Compound	System	Functional	Remark	Ta···O separation of the attacked centre and the leaving atom [Å]	r(Ta_attacked–O_molecule) [Å]	Distance between the O of the molecule and the transferred H [Å]	O(leaving)–H(transferred) distance [Å]
Ta2O5 (amorphous)	reaction Ta-O + H2O → Ta-OH + H-O of one molecule with one Ta-O bond, at one 1.92 Å bond picked for a low product, with the attacked Ta bonded to 6 O, and the leaving O to 2 Ta at an angle of 143° to the bond, with the molecule beside it, before it reacts	r2SCAN+rVV10	a learned potential made the glass; other bonds change too	1.92	3.19	0.99	2.70